Computed values

Task: estimate the LDA result for polar orthorhombic (Pca21) ZrO2 with Sc on 6.25% of the cation sites and compensating vacancies on 1.56% of the O sites (lattice-matched to the polar phase's (111) plane under +2% biaxial strain, own minimum-energy orientation, cation disorder from a single Zr30Sc2O63 SQS) (remark: not checked against measurements).
Answer: total energy relative to the ferroelectric orthorhombic (Pca2_1) film 0.0 meV per formula unit

Task: estimate the r2SCAN+rVV10 result for ZrO2 in the antipolar Pbca structure with a cation-site Ti doping level of 6.25% (lattice-matched to the polar phase's (001) plane under +2% biaxial strain, own minimum-energy orientation, cation disorder from a single Zr30Ti2O64 SQS) (remark: not checked against measurements).
Answer: total energy relative to the ferroelectric orthorhombic (Pca2_1) film -7.6 meV per formula unit

Q: What does LDA give for ZrO2 in the antipolar Pbca structure with a cation-site Ge doping level of 6.25% (lattice-matched to the polar phase's (001) plane under +2% biaxial strain, own minimum-energy orientation, cation disorder from a single Zr30Ge2O64 SQS) (remark: not checked against measurements)?
A: The total energy relative to the ferroelectric orthorhombic (Pca2_1) film is 20.6 meV per formula unit.

Task: estimate the r2SCAN result for polar orthorhombic (Pca21) ZrO2 with Ca on 3.12% of the cation sites and compensating vacancies on 1.56% of the O sites (lattice-matched to the polar phase's (111) plane under +3% biaxial strain, own minimum-energy orientation, cation disorder from a single Zr31CaO63 SQS) (remark: not checked against measurements).
Answer: total energy relative to the ferroelectric orthorhombic (Pca2_1) film 0.0 meV per formula unit

Task: estimate the PBEsol result for HfO2:Ti (6.25 cat%) in the monoclinic P21/c phase (lattice-matched to the polar phase's (111) plane under -1% biaxial strain, own minimum-energy orientation, cation disorder from a single Hf30Ti2O64 SQS) (remark: not checked against measurements; the monoclinic phase is strongly distorted).
Answer: total energy relative to the ferroelectric orthorhombic (Pca2_1) film 6.6 meV per formula unit

Q: What does r2SCAN give for Y:ZrO2 in the antipolar Pbca phase, 6.25 cation% Y, with compensating V_O on 1.56% of O sites (lattice-matched to the polar phase's (001) plane under -3% biaxial strain, own minimum-energy orientation, cation disorder from a single Zr30Y2O63 SQS) (remark: not checked against measurements)?
A: The total energy relative to the ferroelectric orthorhombic (Pca2_1) film is -75.0 meV per formula unit.

Task: estimate the r2SCAN+rVV10 result for polar orthorhombic (Pca21) HfO2 (clamped to the polar phase's (101) plane at -3% biaxial strain, in its own lowest orientation) (remark: not checked against measurements).
Answer: total energy relative to the ferroelectric orthorhombic (Pca2_1) film 0.0 meV per formula unit

Q: What does LDA give for antipolar orthorhombic (Pbca) HfO2 with Sr on 3.12% of the cation sites and compensating vacancies on 1.56% of the O sites (clamped to the polar phase's (001) plane at 0% biaxial strain, in its own lowest orientation, one quasi-random Hf31SrO63 cell) (remark: not checked against measurements)?
A: The total energy relative to the ferroelectric orthorhombic (Pca2_1) film is -16.0 meV per formula unit.

Task: estimate the HSE06 on r2SCAN+rVV10 geometries result for polar orthorhombic (Pca21) Hf0.5Zr0.5O2 with Gd on 6.25% of the cation sites and compensating vacancies on 1.56% of the O sites (lattice-matched to the polar phase's (001) plane under -3% biaxial strain, own minimum-energy orientation, cation disorder from a single Hf15Zr15Gd2O63 SQS) (remark: not checked against measurements).
Answer: total energy relative to the ferroelectric orthorhombic (Pca2_1) film -63.8 meV per formula unit

Task: estimate the HSE06 on r2SCAN+rVV10 geometries result for monoclinic (P21/c) ZrO2 with Mg on 3.12% of the cation sites and compensating vacancies on 1.56% of the O sites (clamped to the polar phase's (111) plane at +2% biaxial strain, in its own lowest orientation, one quasi-random Zr31MgO63 cell) (remark: not checked against measurements).
Answer: total energy relative to the ferroelectric orthorhombic (Pca2_1) film -13.2 meV per formula unit

Task: estimate the r2SCAN+rVV10 result for ZrO2:Ce (6.25 cat%) in the monoclinic P21/c phase (lattice-matched to the polar phase's (111) plane under +2% biaxial strain, own minimum-energy orientation, cation disorder from a single Zr30Ce2O64 SQS) (remark: not checked against measurements).
Answer: total energy relative to the ferroelectric orthorhombic (Pca2_1) film -5.4 meV per formula unit

Task: estimate the LDA result for antipolar orthorhombic (Pbca) ZrO2 with Gd on 6.25% of the cation sites and compensating vacancies on 1.56% of the O sites (clamped to the polar phase's (001) plane at +2% biaxial strain, in its own lowest orientation, one quasi-random Zr30Gd2O63 cell) (remark: not checked against measurements).
Answer: total energy relative to the ferroelectric orthorhombic (Pca2_1) film -19.5 meV per formula unit

Q: What does LDA give for the tetragonal polymorph of Hf0.5Zr0.5O2 (P42/nmc) with cerium replacing 6.25% of the host cations (lattice-matched to the polar phase's (111) plane under -1% biaxial strain, own minimum-energy orientation, cation disorder from a single Hf15Zr15Ce2O64 SQS) (remark: the same calculation in r2SCAN+rVV10 missed its lab check)?
A: The total energy relative to the ferroelectric orthorhombic (Pca2_1) film is 20.2 meV per formula unit.

Task: estimate the PBEsol result for Hf0.5Zr0.5O2 in the antipolar Pbca structure with a cation-site Ge doping level of 6.25% (lattice-matched to the polar phase's (111) plane under 0% biaxial strain, own minimum-energy orientation, cation disorder from a single Hf15Zr15Ge2O64 SQS) (remark: not checked against measurements).
Answer: total energy relative to the ferroelectric orthorhombic (Pca2_1) film 12.3 meV per formula unit

Task: estimate the PBEsol result for ZrO2:Ba (3.12 cat%) in the monoclinic P21/c phase with compensating V_O on 1.56% of sites (lattice-matched to the polar phase's (111) plane under +3% biaxial strain, own minimum-energy orientation, cation disorder from a single Zr31BaO63 SQS) (remark: not checked against measurements).
Answer: total energy relative to the ferroelectric orthorhombic (Pca2_1) film -46.2 meV per formula unit

Task: estimate the r2SCAN+rVV10 result for HfO2:Ce (6.25 cat%) in the monoclinic P21/c phase (lattice-matched to the polar phase's (001) plane under -1% biaxial strain, own minimum-energy orientation, cation disorder from a single Hf30Ce2O64 SQS) (remark: not checked against measurements).
Answer: total energy relative to the ferroelectric orthorhombic (Pca2_1) film -19.2 meV per formula unit